DFT results

crystal & case & functional & result \\
\hline
SiH3N(C(CH3)(NCH3))(CH3) adsorbed on Ni/Si-terminated NiSi(010) (axes b < a < c) & - & rev-vdW-DF2 & smallest bond length between N of the adsorbate and Si of the surface 1.88 Å; smallest bond length between Si of the adsorbate and Ni of the surface 2.22 Å; smallest bond length between H of the adsorbate and Ni of the surface 1.62 Å; largest C-N bond length inside the adsorbate 1.47 Å; internal C-C bond length of the adsorbate 1.50 Å; r(N–Si) within the adsorbate 1.84 Å \\
NH3 adsorbed on bare CoSi2(111), ending in a Si-Co-Si trilayer & coverage 0.91 per nm², intact & r²SCAN+rVV10 & shortest N_ads–Si_surf bond distance 1.95 Å; largest adsorption-induced change in N-H bond length 0.007 Å \\